{"formula": "organosilicate glass (SiCOH) with one methyl group to three Si (modelled as Si30C10O55H30)", "case": "reaction Si-O + H2S → Si-SH + H-O of one molecule with one Si-O bond, at one 1.62 Å bond picked for a low transition state, with the attacked Si bonded to 4 O, and the leaving O to 2 Si at an angle of 122° to the bond, at the transition state", "xc": "r2SCAN+rVV10", "remark": "the glass is a bond-switching model", "imaginary frequency ν‡ with the rest of the glass network frozen [cm⁻¹]": 848, "r(Si_attacked–O_leaving) [Å]": 1.81, "distance of the molecule's sulfur atom from the attacked silicon atom [Å]": 2.42, "distance between the S of the molecule and the transferred H [Å]": 1.55, "separation between the departing oxygen and the hydrogen being transferred [Å]": 1.29}